First-principles data

crystal & space group & case & method & remark & result \\
\hline
Ca2HgWO6 & P21/c & - & r²SCAN & - & bulk elastic modulus 116 GPa \\
GeNaNi & #198 & - & r²SCAN & - & calculated energy gap 0.0 eV \\
LiMnTe$_2$ & #58 & - & r²SCAN & - & energy of the lowest non-ferromagnetic order relative to the ferromagnetic state 70 meV per magnetic atom \\
BrPdTe & #11 & - & HSE06 & - & calculated energy gap 0.0 eV \\
rhombohedral K₃PrS₃ & R3c, No. 161 & gap: HSE06, wavelength: 589, thickness: 500 & PBE with independent particles and HSE06's gap, where absorption reaches 1 per μm & by direct transitions alone, 0.15 eV above the indirect gap & photon energy at which the absorption coefficient reaches 1 μm⁻¹ 3.27 eV \\
Fe$_2$O$_{12}$W$_3$ & #6 & - & r2SCAN+U & - & atomic volume 20 A^3/atom \\
LiSbO3 & C2/m & - & HSE06 & - & calculated energy gap 4.8 eV \\
NaP$_2$Sn$_2$ & #166 & - & rev-vdW-DF2 & - & density 4.43 g/cm^3; ΔE vs. competing phases -23 meV atom⁻¹; density of states at the Fermi level 0.29 per eV per atom \\
barytocalcite BaC$_2$CaO$_6$ & - & - & HSE06 & - & calculated energy gap 6.7 eV \\
BeK$_4$Sb$_2$ & #166 & - & r2SCAN+rVV10 & - & atomic volume 40 A^3/atom \\
BiCl$_2$CuSe & #36 & - & r2SCAN+rVV10 & - & density 6.09 g/cm^3; cohesive energy E$_c$ 3.15 eV per atom \\
Bi$_2$K$_2$LiY & #26 & - & r2SCAN+rVV10 & - & formation energy -0.7 eV per atom \\